DFT results

According to DFT (PBEsol), NbMoCr₃C₂ in Cm, No. 8 (+1% [001] uniaxial strain) has a strain energy of 0.591 meV/atom and an axial stress under uniaxial loading (tensile positive) of 1.882 GPa.
At the SevenNet-0 (machine-learned potential) level, Fe7Cr6 in R-3m (+2% biaxial strain in the (0001) plane) shows a strain energy of 8.867 meV/atom and an average of the two in-plane principal stresses (tension taken as positive) of 5.979 GPa.
According to DFT (PBEsol), In₂B₂Al₃As₇ in R3m, No. 160 (-2% biaxial strain parallel to (0001)) has a strain energy of 8.121 meV/atom and an average of the two in-plane principal stresses (tension taken as positive) of -3.057 GPa.
At the PET-OMat-S (machine-learned potential) level, copper germanium selenide in Cc, No. 9 ([100]–[010] shear strain: +3.6%) shows a strain energy of 2.498 meV/atom and a shear stress τ of 1.001 GPa.
At the PET-OMat-S (machine-learned potential) level, Ti₄O₅ in I4/m, No. 87 (-2% biaxial strain parallel to (100)) shows a strain energy of 7.718 meV/atom and an average of the two in-plane principal stresses (tension taken as positive) of -6.387 GPa.
At the DFT (PBEsol) level, Ba₂UZnO₆ in Fm-3m, No. 225 (+1.5% biaxial strain parallel to (001)) shows a strain energy of 3.156 meV/atom and an average of the two in-plane principal stresses (tension taken as positive) of 2.222 GPa.
According to SevenNet-l3i5+D3(BJ) (machine-learned potential), Zn₂In₂S₅ in R3m, No. 160 (-2.25% biaxial strain parallel to (11-20)) has a strain energy of 6.032 meV/atom and an average of the two in-plane principal stresses (tension taken as positive) of -1.916 GPa.
According to PET-OMat-S (machine-learned potential), TiW₂NiSi₄ in Pm, No. 6 (+2.4% strain along [010], no Poisson relaxation) (remark: doubtful: it relaxed to a cell whose proportions differ from the given one's by over 8%) has a strain energy of 6.117 meV/atom and an axial stress under uniaxial loading (tensile positive) of 5.669 GPa.
According to MACE-MPA-0 (machine-learned potential), Tl₄MnSnF₁₂ in R-3m, No. 166 (-0.5% biaxial strain parallel to (0001)) has a strain energy of 0.092 meV/atom and an average of the two in-plane principal stresses (tension taken as positive) of -0.146 GPa.
At the PET-OMat-S (machine-learned potential) level, TaMoAsP in Imm2, No. 44 (-0.75% [100] uniaxial strain) shows a strain energy of 0.438 meV/atom and an axial stress under uniaxial loading (tensile positive) of -1.218 GPa.
According to PET-OMat-S (machine-learned potential), Co₄RhNiAl₆ in Imm2, No. 44 (-0.5% [001] uniaxial strain) has a strain energy of 0.198 meV/atom and an axial stress under uniaxial loading (tensile positive) of -1.053 GPa.
At the PET-OMat-S (machine-learned potential) level, Si8C2SnGe5 in Fmm2 (+2.25% shear strain between [100] and [010]) shows a strain energy of 1.299 meV/atom and a shear stress τ of 0.925 GPa.